Formula, Case, Theory, Remark, Result
O-site vacancy in an amorphous InGaZnO₄ model cooled at 270 K/ps, 168-atom sample no. 3, DD-PBE0 + transition-state theory with r2SCAN prefactors, a learned potential made the glass; not checked against measurements; corrected for the glass's own relaxation, log10 diffusion coefficient (cm²/s) of the defect with charge +2 at T = 100 °C -19.5; log10 diffusion coefficient (cm²/s) of the defect with charge +2 at T = 200 °C -15.8; log10 diffusion coefficient (cm²/s) of the defect with charge +2 at T = 300 °C -13.4; log10 diffusion coefficient (cm²/s) of the defect with charge +2 at T = 400 °C -11.7
(101)-oriented α-cristobalite SiO₂ with surface concentrations of 2.4 × 10¹⁴ OSi(CH3)3/cm² and 2.4 × 10¹⁴ OH/cm², "C atom (in C6H10; bonded to 2 C, and to C of the surface) of reacted 3-hexyne (turned into C7H13 (with CH3 from the slab, on Si)), coverage 0.61 per nm²", r2SCAN ΔSCF on r2SCAN+rVV10 geometries, not checked against measurements; one of several forms of this termination; other products may be lower, core-level C 1s binding-energy shift (relative to C bonded to 2 C in gaseous hexyne) -0.73 eV; initial-state part of the C 1s shift (relative to C bonded to 2 C in gaseous hexyne) 0.55 eV; final-state (screening) part of the C 1s shift (relative to C bonded to 2 C in gaseous hexyne) -1.28 eV